DFT results

formula; space group; case; theory; remark; result
InAl₂GaBAs₅; #8; +3% (001) biaxial strain; PBEsol; -; computed Eg^dir 0.509 eV
orthorhombic YInO₃; -; -; r2SCAN; -; largest O–ligand distance in the first coordination shell 2.313 Å
mercury bismuth arsenide (HgBiAs); #160; -; PET-OMat-S (machine-learned potential); doubtful: it relaxed to a cell whose proportions differ from the given one's by over 8%; E_form 0.06 eV per atom
Mg5Se4Te; R3m; -; r2SCANh+SOC; -; atomic volume 27.6 Å³ per atom